Simulation summary

InSn [Cmme], at 0.5 GPa / PBE / N(E) within ~0.2 eV of E_F 0.471 states/eV per atom / average Fermi velocity 10.22 10⁵ m/s
Zr2TiPtSi4 [Pm] / PBEsol (remark: doubtful: the average over energy may be far from the value at the Fermi level itself, and can even change the other way) / N(E) within ~0.2 eV of E_F 0.508 states/eV per atom
YSc2InN4 [I-4m2] / HSE06 / calculated min. direct gap 1.864 eV
AuCoF3 [R-3c] / PBE+U / unit cell dimension a 5.753 Å / unit-cell parameter c 13.99 Å
HfZrO4 [I41/a], +1.6% uniaxial strain along [001], other dimensions held / PBE / average nearest-neighbor distance ⟨d_NN⟩ 2.070 Å / minimum distance from O to its nearest neighbors 2.070 Å / longest O bond length in the first coordination shell 2.072 Å
Sr2CaWO6 [Pmmn] / PBEsol (remark: doubtful) / hole eff. mass (directional harmonic avg.) 1.626 m₀
α-Si3N4 [P31c], +1.5% shear strain between [1-100] and [0001] / PBE / E(ε) − E(0) 0.939 meV per atom / shearing stress (τ) 1.876 GPa
Ga3Al2Sb2As3 [Imm2] / mBJ / hole eff. mass (directional harmonic avg.) 0.302 m₀